{"formula": "gas-phase reaction B(OtBu)3 + NH3 → B(NH2)(OtBu)2 + tBuOH", "xc": "transition-state theory on PBE0-D3(BJ)", "remark": "not checked against measurements; the barrier from the reactants' complex may be much higher", "base-10 logarithm of the per-molecule reaction rate in s⁻¹ at 200 °C and p(co-reactant) = 100 Pa": -9.7, "base-10 logarithm of the per-molecule reaction rate in s⁻¹ at 300 °C and p(co-reactant) = 100 Pa": -7.6, "base-10 logarithm of the per-molecule reaction rate in s⁻¹ at 400 °C and p(co-reactant) = 100 Pa": -6.1}
{"formula": "CH3C(CH2)(CH3)N adsorbed on W(110)", "xc": "rev-vdW-DF2", "closest C(ads)–W(surf) contact [Å]": 2.31, "closest H(ads)–W(surf) contact [Å]": 2.08, "closest N(ads)–W(surf) contact [Å]": 2.04, "C–H bond length in the adsorbate [Å]": 1.15, "r_max(C–C), adsorbate-internal bonds [Å]": 1.56, "C–N bond length in the adsorbate [Å]": 1.50}